Calculated properties

| Crystal | Space group | Case | Method | Remark | Maximum zone-center phonon frequency (no LO-TO splitting) [cm⁻¹] |
|---|---|---|---|---|---|
| WRuIrCo | Pmmm | +1.5% uniaxial strain along [100], other dimensions held | DFT-PBEsol | without LO-TO splitting | 214 |
| zinc-blende Sn₀.₅Ge₀.₅ | - | - | r2SCAN+rVV10 | without LO-TO splitting | 240 |
| SrAl2NbO6 | P-3m1 | - | MACE-MPA-0 (machine-learned potential) | without LO-TO splitting | 921 |
| ordered Hf₀.₅Zr₀.₅S₂ | P2/m | (100) biaxial strain, ε = -2% | PBE+D3(BJ) | without LO-TO splitting | 336 |